Simulation summary

According to HSE06, O_i in a-In-Ga-O (In:Ga = 1:2) (at a site where it rests at charge 0 as a peroxide ion, with O bonded to Ga at 1.88 Å, Ga at 2.12 Å, and O bonded to Ga at 2.00 Å, Ga at 2.01 Å) (remark: a learned potential made the glass; not checked against measurements, and a related check on crystals missed; a single hole may be bound too weakly; one site in one model; includes a lasting rearrangement of the glass) has an effective correlation energy U of -0.01 eV.
At the PBEsol ΔSCF on r2SCAN+rVV10 geometries level, a C atom (in C4F5; bonded to 2 C and F) of reacted hexafluorobutadiene (split into C4F5 (on Si) and F (on Si)) on Si(100)-(2×1), with one H on each dimer atom (coverage 0.85 per nm²) (remark: not checked against measurements; other products may be lower) shows a core-level C 1s binding-energy shift (relative to C bonded to 2 C and F in gaseous C4F6) of -2.08 eV.
At the CCSD(T)//ωB97X-D3(BJ) level, gaseous SiCl(NH2)3 (name: triaminochlorosilane) (remark: not checked against measurements) shows a vertical ionization energy of 9.65 eV and an adiabatic ionization energy of 9.10 eV.
At the scalar-relativistic ωB97M-V level, a single gas-phase pair of neutral Zn and Rh atoms (lowest electronic state found, head-on collision, by centre-of-mass energy) (remark: not checked against measurements) shows a distance of closest approach (at 1 eV) of 1.873 Å, a distance of closest approach (at 3 eV) of 1.760 Å, a distance of closest approach (at 10 eV) of 1.562 Å, a distance of closest approach (at 30 eV) of 1.335 Å, a distance of closest approach (at 100 eV) of 1.071 Å and a distance of closest approach (at 300 eV) of 0.835 Å.
According to HSE06, a vacancy of Si in zinc-blende SiGe (F-43m) (an ordered alloy, charge -2, spin 1, about C3v symmetry, nucleus: Si with 4 Ge at 2.40 Å, 6.2 Å from the atom with the most spin, mean of 3 alike) (remark: the ground state is unsure) has a net spin on the atom (in its Voronoi cell) of 0.011 electrons, a net s spin on the atom (in its PAW sphere) of 0.001 electrons and a net p spin on the atom (in its PAW sphere) of 0.004 electrons.
At the PBEsol level, a substitutional Mn impurity (Mn_Mo) in Mo (Im-3m) shows a local moment on the solute of 2.2 μB and a change in the total moment from the defect of 2.3 μB.
At the r²SCAN level, an O atom (bonded to 3 In and 1 Zn; 3.19 Å from the defect) at an O vacancy holding one H (charge +1; as H on metal; the missing O was bonded to 1 In, 1 Ga and 1 Zn; nearest metals Zn at 1.9 Å, In at 2.1 Å, Ga at 2.7 Å, Zn at 3.4 Å and Zn at 3.4 Å) in amorphous InGaZnO4 of low density (5.53 g/cm³) (remark: such values missed their lab check; a learned potential made the glass; includes a lasting rearrangement of the glass) shows a quadrupole coupling C_Q of ¹⁷O of 1.38 MHz and a field-gradient asymmetry η of 0.86.
At the transition-state theory on CCSD(T)//PBE0-D3(BJ) level, the gas-phase reaction Zn(OMe)2 + H2O → Zn(OH)(OMe) + MeOH (remark: not checked against measurements; the saddle lies below the separated products; the reactants first form a complex; the barrier from the reactants' complex may be much higher) shows a log10 of the rate per molecule in s⁻¹ under 100 Pa of the co-reactant (200 °C) of 5.4, a log10 of the rate per molecule in s⁻¹ under 100 Pa of the co-reactant (300 °C) of 4.9 and a log10 of the rate per molecule in s⁻¹ under 100 Pa of the co-reactant (400 °C) of 4.5.
According to PBE0-D3(BJ)//ωB97X-D3(BJ), the appearance of I⁺ from gaseous CHI3 under electron impact (co-products: CHI2 + 2 e⁻) has a thermochemical threshold energy at 0 K of 12.21 eV.
According to HISS, the C-H pair (C_O–H_i) in m-HfO2 (on the O site with 4 Hf neighbours at a mean 2.20 Å, net spin 1 μB at charge 0 and 0 μB at charge -1, in a metastable form at charge 0) (remark: one charge is never the lowest (negative U); the host also self-traps holes; such values missed their lab check) has a vertical emission energy if radiative (hole capture at charge -1) of 2.13 eV and a vertical photoionization energy (hole release from charge 0) of 4.40 eV.
At the r2SCAN on PBEsol geometries level, In on Ir's site at the 1/2⟨110⟩ 60° dislocation in Ir (Fm-3m) (Burgers vector 1/2⟨110⟩, line along ⟨110⟩, glide plane (111), one defect per 8.1 Å of line) (remark: this method missed its lab check in other metals) shows a binding energy to the dislocation (positive if they attract) of 1.10 eV.
According to r2SCAN+rVV10, surface-hydroxylated hexagonal La2O3(0001) with a rearranged, OH-bearing structure, after adsorption of 0.8 × 10¹⁴ HF molecules/cm² (1.20 nm² cell) (remark: a rebuilt layer, which a real surface needn't reach) has a number of broken back bonds in the cell of 3.
According to rev-vdW-DF2, the fragmentation of adsorbed Al(C2H5)F into AlF and C2H5 adspecies on Al-terminated RuAl(100) (remark: this method missed its lab check) has an activation barrier from the adsorbed reactant of 0.52 eV.
According to binary-encounter-Bethe (BEB) theory on Hartree-Fock orbitals with an ωB97M-V threshold, gaseous TiCl3(NH3) (name: amminetrichlorotitanium) (remark: not checked against measurements; its ionization threshold is unsure; Hartree-Fock's electronic state may differ from DFT's) has an electron-impact ionization rate coefficient (Maxwellian electrons, kT = 2 eV) of 3.6e-16 m³/s, an electron-impact ionization rate coefficient (Maxwellian electrons, kT = 3 eV) of 3e-15 m³/s, an electron-impact ionization rate coefficient (Maxwellian electrons, kT = 5 eV) of 2e-14 m³/s and an electron-impact ionization rate coefficient (Maxwellian electrons, kT = 10 eV) of 1.1e-13 m³/s.
According to r2SCAN+rVV10, MoCl5/a-SiO2 (dried surface, strained exposed Si, 1.4 free OH nm⁻²) (coverage 0.69 per nm², intact) (remark: one small patch, and a learned potential made the glass; the surface is metastable, as it has a lower form; at best metastable, as a reacted form is lower in r2SCAN+rVV10) has a shortest bond from adsorbate Cl to surface Si of 2.30 Å, a shortest bond from adsorbate Mo to surface O of 2.22 Å and a largest change in Mo-Cl bond length on adsorption of 0.233 Å.
According to r2SCAN+rVV10, an antiparallel bilayer of SnSe2 on HfSe2 with its upper layer shifted 5/12 of the cell's long diagonal from AbC CbA stacking (sites lettered from the bottom, anions in capitals, strained to a common lattice, AbC AcB is at 1/3) (remark: not checked against measurements) has an energy relative to AbC AcB stacking of 9.80 meV per unit cell, an interlayer spacing between the facing atomic planes of 3.217 Å and an electrostatic potential step (vacuum above minus below) of 26.3 mV.
According to LAK + Boltzmann transport with a constant mean free path, YNiSi3 (Cmmm) (r2SCAN structure, axes a < c < b) (remark: not checked against measurements) has a transverse orbital magnetoresistance Δρ/ρ (averaged over three axes, with field times mean free path at 100 T nm) of 2.3 %, a transverse orbital magnetoresistance Δρ/ρ (averaged over three axes, with field times mean free path at 1000 T nm) of 58 %, a longitudinal orbital magnetoresistance Δρ/ρ (averaged over three axes, with field times mean free path at 100 T nm) of 0.96 % and a longitudinal orbital magnetoresistance Δρ/ρ (averaged over three axes, with field times mean free path at 1000 T nm) of 19 %.
At the r²SCAN level, an In atom (with a share of the trapped electrons; neighbours O at 2.08, 2.10, 2.19, 2.27 and 2.38 Å; nearest metal In at 3.05 Å; 5.49 Å from the defect) at interstitial H (charge -1; as a hydroxyl; nearest metals In at 2.6 Å, Ga at 2.6 Å, In at 2.8 Å, In at 2.8 Å and In at 3.1 Å) in amorphous indium-gallium oxide (3:1 In:Ga) (remark: a learned potential made the glass; it may ionize in a larger cell; metals trap two of the electrons, and in HSE06 such forms are almost never as stable as charge +1; includes a lasting rearrangement of the glass) shows a gain of s electrons in the atom's sphere (relative to the same atom without the defect) of 0.05.
At the r2SCAN+rVV10 level, the reaction In* + 3 F* → In vacancy + InF3(g) at a top In atom (originally bonded to 3 O and 3 F) on F-terminated bixbyite In2O3(111) (3.4 F nm⁻²) (1.78 nm² cell) (remark: not checked against measurements) shows a desorption energy of the etch product of 6.65 eV.
At the scalar-relativistic Hartree-Fock level, a single gas-phase pair of neutral Sc and Sb atoms (lowest electronic state found, relative to the separate atoms) (remark: not checked against measurements) shows an interaction energy (0.25 Å apart) of 10976.1 eV, an interaction energy (0.3 Å apart) of 7141.5 eV, an interaction energy (0.35 Å apart) of 4817.1 eV, an interaction energy (0.4 Å apart) of 3384.4 eV, an interaction energy (0.45 Å apart) of 2460.5 eV and an interaction energy (0.5 Å apart) of 1841.7 eV.
At the RPBE//rev-vdW-DF2 level, CH2NH* → CHNH* + H* on the N-terminated ε-TaN(10-11) surface shows an activation barrier from the adsorbed reactant of 0.64 eV and an energy of the transition state relative to the gas-phase reactant of -1.81 eV.
According to HSE06 ΔSCF on r2SCAN+rVV10 geometries, a C atom (bonded to 3 H and Si; one of 3 alike) of intact adsorbed SiMe3Cl on amorphous Al2O3 with a surface fluorine density of 7.2 nm⁻² (coverage 0.90 per nm²) (remark: not checked against measurements; one small patch, and a learned potential made the glass; the surface is metastable, as it has a lower form) has a core-level C 1s binding-energy shift (relative to C bonded to 3 H and Si in gaseous SiMe3Cl) of 0.19 eV.
At the harmonic transition-state theory on RPBE//rev-vdW-DF2 level, the reaction NH3* + F* → NH2* + HF* on Ni/Si-terminated NiSi(111) (remark: a lower minimum than the products' lies just after the saddle) shows a log10 of the backward rate constant in s⁻¹ (300 °C, per site at unit coverages) of 10.6.
At the scalar-relativistic Hartree-Fock level, a single gas-phase pair of neutral Y and Lu atoms (lowest electronic state found, relative to the separate atoms) (remark: not checked against measurements) shows an interaction energy (1.4 Å apart) of 44.16 eV, an interaction energy (1.5 Å apart) of 30.54 eV, an interaction energy (1.6 Å apart) of 21.32 eV, an interaction energy (1.8 Å apart) of 10.42 eV, an interaction energy (2 Å apart) of 5.258 eV and an interaction energy (2.2 Å apart) of 2.540 eV.